Simulation summary

Formula  Symmetry  Case  Theory  Remark  Relaxation energy (charge +3, from the geometry of charge +2) [eV]  Huang Rhys factor (charge +3, from the geometry of charge +2)  Effective phonon energy (charge +3, along the +3/+2 configuration coordinate) [meV]  Relaxation energy (charge +2, from the geometry of charge +3) [eV]  Huang Rhys factor (charge +2, from the geometry of charge +3)  Effective phonon energy (charge +2, along the +3/+2 configuration coordinate) [meV]
4H-SiC  P63mc  B on C's site next to a vacancy of Si, on the hexagonal site of Si and the quasi-cubic site of C, net spin 0 μB at charge +3 and 1 μB at charge +2  DFT-HSE06  it has rearranged away from the named sites; the spin is unsure; may be a broken-symmetry spin state; one charge is never the lowest (negative U); such values missed their lab check  0.37  5.9  54  0.32  5.3  51